When the reaction Ru(chd)(CO)3 → Ru(CO)3* + chd* (Ru(chd)(CO)3 = tricarbonyl(1,3-cyclohexadiene)ruthenium) at a full inhibitor layer of aniline (bound by aniline → C6H6N* + ½ H2; 5.4 per nm²) on clean copper (111) surface (10 Pa gas pressure, 1.48 nm² cell) is calculated with transition-state theory on optB88-vdW//r²SCAN+rVV10 (remark: not checked against measurements; a surface atom is drawn up, over an unknown barrier; from a constrained structure, not a true saddle; with estimated vibrations), the Arrhenius activation energy of the reaction from the adsorbed state (250 °C) is 3.03 eV, the log10 of the rate constant of the reaction from the adsorbed state in s⁻¹ (250 °C) is -15.1 and the log10 of the reaction probability per collision (250 °C) is -28.6.
We ran transition-state theory on rev-vdW-DF2//r²SCAN+rVV10 on the reaction SiH3(NSi2H6) → SiH2(NSi2H6)* + H* at a full inhibitor layer of aniline (bound by aniline → C6H6N* + ½ H2; 2.7 per nm²) on clean tungsten (110) surface (10 Pa gas pressure, 1.48 nm² cell) (remark: not checked against measurements; from a constrained structure, not a true saddle; the inhibitors move aside, over an unknown barrier; the rate leaves out the wait in a deeper state, so may be far too fast; the top may be a constrained point on the way into the layer; with estimated vibrations) and found that its Arrhenius activation energy of the reaction from the adsorbed state (250 °C) is 0.37 eV, its log10 of the rate constant of the reaction from the adsorbed state in s⁻¹ (250 °C) is 8.5, its log10 of the reverse rate constant in s⁻¹ (250 °C) is -3.0 and its log10 of the reaction probability per collision (250 °C) is -2.8.
When the reaction RuO4 → RuO3* + O* at a full inhibitor layer of butanethiol (bound by BuSH → C4H9S* + ½ H2; 5.7 per nm²) on bare Ru(0001) (1.57 nm² cell, gas at 10 Pa) is calculated with transition-state theory on rev-vdW-DF2//r²SCAN+rVV10 (remark: not checked against measurements; each molecule is taken to wait as the bound ion; from a constrained structure, not a true saddle; the adsorbed precursor is ionized, so this holds only at about one per cell; the inhibitors move aside, over an unknown barrier; the rate leaves out the wait in a deeper state, so may be far too fast; the top may be a constrained point on the way into the layer; with estimated vibrations), the Arrhenius activation energy of the reaction from the adsorbed state (250 °C) is 1.55 eV.
We ran transition-state theory on optB88-vdW//r²SCAN+rVV10 on the reaction Mo(CO)2(NO)* + H2 → Mo(CO)(NO)(H2)* + CO on amorphous SiO2 with 4.1 OH per nm², carrying the product of O-H* + Mo(MeCp)(CO)2(NO) → O-Mo(CO)2(NO)* + MeCpH (10 Pa gas pressure, 1.45 nm² cell) (remark: not checked against measurements; one patch of a glass that a learned potential made; the saddle may be that of another motion; the slab has a lower form) and found that its Arrhenius activation energy of the reaction from the adsorbed state (250 °C) is 1.60 eV, its log10 of the rate constant of the reaction from the adsorbed state in s⁻¹ (250 °C) is -2.2, its log10 of the reverse rate constant in s⁻¹ (250 °C) is 11.4 and its log10 of the reaction probability per collision (250 °C) is -15.6.
When the reaction O-H* + GaCl3 → O-GaCl2* + HCl on amorphous HfO₂ with 6.7 OH/nm² (10 Pa gas pressure, 1.19 nm² cell) is calculated with transition-state theory on r²SCAN+rVV10 (remark: this method missed its lab check on sticking probabilities; a lower path may exist; an upper limit; includes a surface proton's move; one patch of a glass that a learned potential made; the products lie above the transition state; the saddle covers only an earlier part of the step; with estimated vibrations), the Arrhenius activation energy of the reaction from the adsorbed state (250 °C) is 1.19 eV, the log10 of the prefactor of the reaction from the adsorbed state in s⁻¹ (250 °C) is 12.3 and the log10 of the rate constant of the reaction from the adsorbed state in s⁻¹ (250 °C) is 0.8.
When the reaction Mo(CO)2(NO)* + H2 → Mo(CO)(NO)(H2)* + CO on TiN(111), with a full layer of O in the places of the next N, and H on one O in three, carrying the product of O-H* + Mo(MeCp)(CO)2(NO) → O-Mo(CO)2(NO)* + MeCpH (10 Pa gas pressure, 0.93 nm² cell) is calculated with transition-state theory on rev-vdW-DF2//r²SCAN+rVV10 (remark: not checked against measurements; a higher saddle may lie on the way), the Arrhenius activation energy of the reaction from the adsorbed state (250 °C) is 1.60 eV, the log10 of the rate constant of the reaction from the adsorbed state in s⁻¹ (250 °C) is -4.8, the log10 of the reverse rate constant in s⁻¹ (250 °C) is 6.6 and the log10 of the reaction probability per collision (250 °C) is -17.5.
We ran transition-state theory on HSE06-D3(BJ)//r²SCAN+rVV10 on the reaction O-H* + MoO2(acac)2 → O-MoO2(acac)* + Hacac (MoO2(acac)2 = bis(acetylacetonato)dioxomolybdenum) at a full inhibitor layer of acetic acid (bound by AcOH + OH* → C2H3O2* + H2O; 5.4 per nm²) on amorphous Al2O3 with 7.2 OH per nm² (1.11 nm² cell, gas at 10 Pa) (remark: not checked against measurements; crowded by its periodic images; one patch of a glass that a learned potential made; the inhibitors move aside, over an unknown barrier; the reference layer relaxed to a lower form; the slab has a lower form; with estimated vibrations) and found that its Arrhenius activation energy of the reaction from the adsorbed state (250 °C) is 2.76 eV and its log10 of the rate constant of the reaction from the adsorbed state in s⁻¹ (250 °C) is -16.4.